Computed values

| crystal | space group | case | functional | remark | result | expt. |
|---|---|---|---|---|---|---|
| tetragonal LaTi₂B₂ | I4/mmm | - | GGA-PBEsol | - | volume per atom 16.1 A^3/atom | - |
| cubic KNbO₃ | - | +2% strain applied along the [001] axis | DD-PBE0 | - | calculated band gap 2.66 eV | - |
| orthorhombic SrCu₂SiTe₄ | I222 | - | r²SCAN | - | volume per atom 29.7 A^3/atom | - |
| stannite CuMn₂InSe₄ | - | +0.5% strain applied along the [110] axis | r2SCAN+rVV10 | - | hole eff. mass (directional harmonic avg.) 0.733 m₀; maximum local spin moment 4.332 μB; energy difference ΔE with respect to the unstrained lattice 0.098 meV/atom; uniaxial stress (tension positive) 0.257 GPa | - |
| tetragonal RuRh₈ | I4/mmm | biaxially strained by +2% in the (001) plane | r²SCAN | - | lattice parameter a 8.231 angstrom; c-axis lattice parameter 3.734 angstrom; volumetric mass density 12.14 g/cm³; mean nearest-neighbour (NN) spacing 2.673 angstrom; distance from rhodium to the closest atom in its first coordination shell 2.664 angstrom; d_max from Rh to its first coordination shell 2.774 angstrom | - |
| zinc-blende ZnO | - | - | DD-RSH-CAM | - | calculated minimum direct band gap 3.214 eV; median photon energy hν for optical transitions 10.30 eV | band gap 3.27 eV (zinc blende) |
| Fe3Mn2Pt4Ni3 | P2/m | - | r²SCAN | not the ground state | magnetization M 1.71 μB/atom | - |
| tetragonal Pt₃AuPd₂Cu₆ | I4mm | under biaxial strain of +3% in the (100) plane, other dimensions fixed | EAM (force field) | - | energy difference ΔE with respect to the unstrained lattice 23.11 meV/atom; mean in-plane normal stress in the tension-positive convention 8.807 GPa | - |
| tetragonal BaAu₅Zn | I4̄m2 | - | BLYP | - | E_form -0.49 eV/atom | - |
| orthorhombic RuNi₃Ge₂Si₂ | Amm2 | +2% [010] uniaxial strain, lateral dimensions fixed | r²SCAN | - | mean nearest-neighbour (NN) spacing 2.377 angstrom; distance from germanium to the closest atom in its first coordination shell 2.381 angstrom; d_max from Ge to its first coordination shell 2.810 angstrom | - |
| TaRuCoAl | Pmmm | - | r²SCAN | - | mean density of states in a window of roughly ±0.2 eV centred on EF 0.365 states/eV per atom; mean Fermi velocity ⟨vF⟩ 4.215 10⁵ m/s; spin polarisation near the Fermi level 88.54 %; maximum local spin moment 1.239 μB | - |
| rhombohedral Cu₆Sn | R3̄m | using the Cu₆Ge cell parameters | BEEF-vdW | - | mean density of states in a window of roughly ±0.2 eV centred on EF 0.282 states/eV per atom | - |